Calculated properties

Crystal & Space group & Method & Density of states within about 0.2 eV of the Fermi level [states/eV per atom] \\
\hline
N2TaW & P3m1, #156 & PBE & 0.625 \\